Calculated properties

Compound & Symmetry & Method & Result \\
\hline
LaMgIn$_2$Al & I$\bar{4}$m2 & r²SCAN & nearest neighbours (In–In) 2.77 Å; nearest neighbours (In–Al) 2.81 Å; nearest neighbours (Mg–In) 2.81 Å; nearest neighbours (La–In) 3.51 Å \\
LaSc$_5$In$_4$ & P4/mmm & r²SCAN & nearest neighbours (Sc–In) 3.07 Å; nearest neighbours (La–La) 3.36 Å \\
dhcp cobalt & - & r²SCAN & nearest neighbours (Co–Co) 2.47 Å \\
Hf2CoIn & C2/m & r²SCAN & nearest neighbours (Hf–Co) 2.50 Å; nearest neighbours (Co–In) 2.71 Å \\
Cr$_2$O(PO$_4$)$_2$ & Pnma & r2SCAN+U & nearest neighbours (P–O) 1.50 Å; nearest neighbours (Cr–O) 1.82 Å \\
Au$_6$Zn$_5$Ga & Cmmm & r²SCAN & nearest neighbours (Au–Zn) 2.71 Å; nearest neighbours (Au–Ga) 2.73 Å \\
Ag$_3$AsSe$_3$ & C2/c & r²SCAN & nearest neighbours (As–Se) 2.41 Å; nearest neighbours (Ag–Se) 2.58 Å \\
TiTa$_4$Nb & P$\bar{3}$m1 & r²SCAN & nearest neighbours (Ta–Ta) 2.82 Å; nearest neighbours (Ti–Ta) 2.83 Å; nearest neighbours (Ta–Nb) 2.85 Å \\
Rb$_2$Cr$_2$UO$_{10}$ & P$\bar{1}$ & r²SCAN & nearest neighbours (Cr–O) 1.58 Å; nearest neighbours (U–O) 1.78 Å; nearest neighbours (Rb–O) 2.77 Å \\
Tl$_2$U$_2$Se$_5$ & Cmce & r2SCAN+rVV10 & nearest neighbours (U–Se) 2.83 Å; nearest neighbours (Tl–Se) 3.22 Å \\
Na$_2$HPO$_3$·5H$_2$O & Pmn2$_1$ & r2SCAN+rVV10 & nearest neighbours (H–O) 0.98 Å; nearest neighbours (H–P) 1.41 Å; nearest neighbours (P–O) 1.52 Å; nearest neighbours (Na–O) 2.27 Å \\
Ca3Ga2Ge4O14 & C2 & r²SCAN & nearest neighbours (Ge–O) 1.71 Å; nearest neighbours (Ga–O) 1.83 Å; nearest neighbours (Ca–O) 2.32 Å \\
La$_2$Ag$_5$Zn$_{12}$ & R$\bar{3}$m & r²SCAN & nearest neighbours (Zn–Zn) 2.60 Å; nearest neighbours (Ag–Zn) 2.64 Å; nearest neighbours (Ag–Ag) 2.75 Å; nearest neighbours (La–Ag) 3.23 Å \\
HfPtIn & P$\bar{6}$2c & r²SCAN & nearest neighbours (Pt–In) 2.70 Å; nearest neighbours (Hf–Pt) 2.85 Å \\
Zr$_6$C$_4$P & Cmcm & r²SCAN & nearest neighbours (Zr–C) 2.24 Å; nearest neighbours (Zr–P) 2.60 Å \\
Li4ScSbO6 & C2 & r²SCAN & nearest neighbours (Sb–O) 1.99 Å; nearest neighbours (Sc–O) 2.09 Å; nearest neighbours (Li–O) 2.10 Å \\